When CdAl3Sb5 (space group Pna21) is calculated with r²SCAN+rVV10, the density is 4.74 g/cm³, the energy above competing phases is 32 meV/atom and the cohesive energy is 3.09 eV/atom. We ran DFT-r2SCAN on SrP2Se6 (space group I4/mcm) and found that its density is 4.22 g/cm³, its energy above competing phases is 38 meV/atom and its cohesive energy is 3.26 eV/atom. We ran r²SCAN+rVV10 on SiAs2Se5 (space group P21/c) and found that its density is 4.42 g/cm³, its energy above competing phases is 9 meV/atom and its cohesive energy is 3.32 eV/atom. When YTiN (space group Cmm2) is calculated with DFT-r2SCAN, the density is 5.13 g/cm³, the energy above competing phases is 41 meV/atom, the cohesive energy is 5.87 eV/atom and the states at Fermi level is 0.47 per eV per atom.